Calculations on the reaction Sc (adatom) + Al (top layer) → Sc (top layer) + Al (adatom) (an adatom's exchange into the top layer) on clean AlN(11-20) (1.07 nm² cell) with rev-vdW-DF2//r²SCAN+rVV10 (remark: not checked against measurements) yield a reaction energy (negative = exothermic) of -1.36 eV.